{"formula": "In2Ga2N3As", "sg": "#25", "case": "under biaxial strain of +1.2% in the (010) plane", "xc": "PET-OMAD-S (machine-learned potential)", "remark": "without LO-TO splitting", "maximum zone-center phonon frequency (no LO-TO splitting) [1/cm]": 548}
{"formula": "RbIrF6", "sg": "R-3m", "xc": "DFT (r2SCAN)", "ΔE_f [eV atom⁻¹]": -2.14}
{"formula": "full-Heusler Co2FeSn", "xc": "DFT (LDA)", "ΔE_f [eV atom⁻¹]": 0.00}
{"formula": "Ag2Au", "sg": "#139", "case": "in the unit cell of Pd2Au", "xc": "r2SCAN+SOC", "density of electronic states g(E) within roughly 0.2 eV on either side of the Fermi level [states/eV per atom]": 0.260}
{"formula": "Be2Al2Si2P5N", "sg": "#1", "case": "[100] axis strained uniaxially by -3.6%", "xc": "hybrid DFT (HSE06)", "calculated bandgap [eV]": 1.34}
{"formula": "LaY2Cd", "sg": "#123", "case": "in the unit cell of LaY2In", "xc": "DFT (PBEsol)", "ab-plane ρ × λ [10⁻¹⁶ Ω m²]": 12.71, "(ρλ)_c [10⁻¹⁶ Ω m²]": 14.07}
{"formula": "SrYNO", "sg": "P4/mmm", "xc": "SCAN", "calculated bandgap [eV]": 0.95}
{"formula": "LuNbO4 (lutetium niobate)", "sg": "#216", "xc": "DFT (PBEsol)", "ΔE_f [eV atom⁻¹]": -2.98}